First-principles data

1. Ni₂TaHf₃ (#227): DFT (r2SCAN) density 13.34 g/cm³, energy above competing phases 89 meV/atom, cohesive energy 6.30 eV/atom, states at Fermi level 0.94 per eV per atom
2. AlIrSc (1 3 0) (#63): DFT (r2SCAN) work function 3.95 eV